Calculated properties

Task: estimate the optB88-vdW result for ZrTi3Ta4Si4 (I4mm) (remark: doubtful: it includes the strain energy of another functional's geometry).
Answer: formation energy referenced to the P4/nmm phases of ZrTaSi and TiTaSi 12.79 meV atom⁻¹